DFT results

When ZnCo₃Ca₂ (space group R3̄m, rhombohedral) (on the lattice of Ca2Rh3Zn) is calculated with PBEsol, the mean distance to the closest neighbouring atom is 2.731 Å and the Co-site bond length averaged over the 12 nearest neighbours is 2.867 Å.
We ran HSE06 on Li2O (space group Pnma) (+1.5% uniaxial strain along [001], other dimensions held) and found that its mean distance to the closest neighbouring atom is 1.949 Å, its shortest O–neighbor distance in the first coordination shell is 1.948 Å and its maximum first-shell O–neighbour separation r_max is 2.047 Å.
We ran r2SCAN on ordered PbZnS₁.₇₅Se₀.₂₅ (space group P3m1, trigonal) (on the lattice of Pb4Cd4S7Se) and found that its mean distance to the closest neighbouring atom is 2.602 Å and its Zn-site bond length averaged over the 4 nearest neighbours is 2.503 Å.
We ran PBEsol on CoRuBa₂O₆ (space group C2/m, monoclinic) (on the lattice of Sr2RuCoO6) and found that its mean distance to the closest neighbouring atom is 2.063 Å and its Ba-site bond length averaged over the 12 nearest neighbours is 2.709 Å.
When Cd4Mn6TeS3Se6 (space group Pm) (on the lattice of Cd4Zn6TeS3Se6) is calculated with PBEsol, the mean distance to the closest neighbouring atom is 2.444 Å and the Mn-site bond length averaged over the 4 nearest neighbours is 2.474 Å.
We ran HSE06 on PdNiK₄S₄ (space group C2/m, monoclinic) (-3.6% biaxial strain in the (001) plane, other dimensions held) and found that its mean distance to the closest neighbouring atom is 2.608 Å, its shortest Pd–neighbor distance in the first coordination shell is 2.353 Å and its maximum first-shell Pd–neighbour separation r_max is 2.353 Å.
When Al₃Ni₂Cr (space group P4/mmm, tetragonal) (+2% biaxial strain in the (001) plane, other dimensions held) is calculated with r2SCAN (remark: not the ground state), the mean distance to the closest neighbouring atom is 2.543 Å, the shortest Cr–neighbor distance in the first coordination shell is 2.663 Å and the maximum first-shell Cr–neighbour separation r_max is 3.076 Å.
When GaS (space group R3̄m, rhombohedral) (+2.4% uniaxial strain along [11-20], other dimensions held) is calculated with HSE06+D3, the mean distance to the closest neighbouring atom is 2.332 Å, the shortest S–neighbor distance in the first coordination shell is 2.332 Å and the maximum first-shell S–neighbour separation r_max is 2.348 Å.
We ran r2SCAN on WC-type NbN (+3% shear strain between [11-20] and [1-100]) and found that its mean distance to the closest neighbouring atom is 2.217 Å, its shortest N–neighbor distance in the first coordination shell is 2.217 Å and its maximum first-shell N–neighbour separation r_max is 2.244 Å.
We ran r2SCAN on brookite (TiO₂) (+6.75% shear strain between [010] and [001]) and found that its mean distance to the closest neighbouring atom is 1.878 Å, its shortest O–neighbor distance in the first coordination shell is 1.861 Å and its maximum first-shell O–neighbour separation r_max is 2.164 Å.
We ran r2SCAN on Cu₂Y₂Cd (space group P4/mbm, tetragonal) (on the lattice of MgY2Cu2) and found that its mean distance to the closest neighbouring atom is 2.789 Å and its Cd-site bond length averaged over the 14 nearest neighbours is 3.327 Å.
When InCd₂AgSe₄ (space group Cm, monoclinic) (on the lattice of AgCd2GaSe4) is calculated with r2SCAN, the mean distance to the closest neighbouring atom is 2.568 Å and the In-site bond length averaged over the 4 nearest neighbours is 2.597 Å.
When TlZr₅ (space group Cmmm, orthorhombic) (+2.4% biaxial strain in the (010) plane, other dimensions held) is calculated with r2SCAN, the mean distance to the closest neighbouring atom is 3.214 Å, the shortest Zr–neighbor distance in the first coordination shell is 3.214 Å and the maximum first-shell Zr–neighbour separation r_max is 3.266 Å.
We ran rev-vdW-DF2 on Cu2SnTe3 (space group P21/m) (on the lattice of Cu2TiTe3) and found that its mean distance to the closest neighbouring atom is 2.669 Å and its Sn-site bond length averaged over the 10 nearest neighbours is 2.980 Å.
We ran PBEsol on Zn₂TlRbAs₂ (space group P3̄m1, trigonal) (on the lattice of RbTlZn2Sb2) and found that its mean distance to the closest neighbouring atom is 2.949 Å and its As-site bond length averaged over the 3 nearest neighbours is 2.608 Å.
We ran r2SCAN on Hf₅N₄ (space group I4/m, tetragonal) (-3.6% biaxial strain in the (110) plane, other dimensions held) and found that its mean distance to the closest neighbouring atom is 2.165 Å, its shortest N–neighbor distance in the first coordination shell is 2.145 Å and its maximum first-shell N–neighbour separation r_max is 2.248 Å.